{"compound": "orthorhombic Sc₂Se₂S", "space_group": "Fddd", "system": "light: lamp, lifetime: 1, gap: HSE06, bands: semilocal", "method": "AMSET (on r2SCAN's bands)", "electron mobility μn in the solar cell [cm2/V·s]": 60.8, "μh in the photovoltaic cell [cm2/V·s]": 60.8}
{"compound": "rhombohedral HgCd₄Te₅", "space_group": "R3m", "method": "AMSET (on r2SCAN's bands)", "electron mobility μn in the solar cell [cm2/V·s]": 1163.9, "μh in the photovoltaic cell [cm2/V·s]": 69.5}
{"compound": "triclinic AsS₅Br", "space_group": "P1", "method": "AMSET (on r2SCAN's bands)", "electron mobility μn in the solar cell [cm2/V·s]": 10.9, "μh in the photovoltaic cell [cm2/V·s]": 10.4}
{"compound": "monoclinic BiSe₂", "space_group": "C2/m", "method": "AMSET (on r2SCAN's bands)", "electron mobility μn in the solar cell [cm2/V·s]": 165.3, "μh in the photovoltaic cell [cm2/V·s]": 94.4}
{"compound": "zinc-blende InP", "method": "AMSET (on r2SCAN's bands)", "electron mobility μn in the solar cell [cm2/V·s]": 3061.5, "μh in the photovoltaic cell [cm2/V·s]": 133.5}
{"compound": "rhombohedral ScGeSe₃", "space_group": "R3̄", "system": "light: lamp, lifetime: 1, gap: HSE06, bands: semilocal, electron mobility: 0.12", "method": "a device simulation on DFT inputs", "remark": "with an input set by hand", "electron mobility μn in the solar cell [cm2/V·s]": 0.1}
{"compound": "tetragonal Pt₂SeS", "space_group": "P4̄m2", "method": "AMSET (on r2SCAN's bands)", "electron mobility μn in the solar cell [cm2/V·s]": 77.1, "μh in the photovoltaic cell [cm2/V·s]": 113.0}
{"compound": "cubic Ag₄(SO₄)Te", "space_group": "P2₁3", "method": "AMSET (on r2SCAN's bands)", "electron mobility μn in the solar cell [cm2/V·s]": 51.5, "μh in the photovoltaic cell [cm2/V·s]": 1.6}
{"compound": "monoclinic Ag₂I₃Br", "space_group": "P2₁/m", "method": "AMSET (on r2SCAN's bands)", "electron mobility μn in the solar cell [cm2/V·s]": 27.7, "μh in the photovoltaic cell [cm2/V·s]": 4.9}
{"compound": "Cd5TeSe4", "space_group": "I-4", "system": "light: lamp, lifetime: 1, gap: HSE06, bands: semilocal", "method": "AMSET (on r2SCAN's bands)", "electron mobility μn in the solar cell [cm2/V·s]": 555.5, "μh in the photovoltaic cell [cm2/V·s]": 25.8}
{"compound": "BiIn2Se4I", "space_group": "Pnma", "method": "AMSET (on r2SCAN's bands)", "electron mobility μn in the solar cell [cm2/V·s]": 14.2, "μh in the photovoltaic cell [cm2/V·s]": 2.4}
{"compound": "Cu2InAlSe4", "space_group": "I-4", "method": "AMSET (on r2SCAN's bands)", "electron mobility μn in the solar cell [cm2/V·s]": 936.3, "μh in the photovoltaic cell [cm2/V·s]": 27.8}